Calculated properties

Q: What does DFT (r2SCAN) give for Cu₃MnAs₂ [Pmma]?
A: The ΔH_f is -0.11 eV/atom.

Task: estimate the DFT (r2SCAN) result for a (110) slab of zirconium diantimonide (ZrSb₂) [I4/mcm] (slab: large).
Answer: fluorine adsorption energy calculated with the r²SCAN functional -1.43 eV

Task: estimate the rev-vdW-DF2 result for RbFrS [P-62m].
Answer: atomic volume 37.6 Å³/atom

Task: estimate the r2SCAN+U+rVV10 result for MnC2H3PO6·2H2O [P21/c].
Answer: ΔH_f -1.33 eV/atom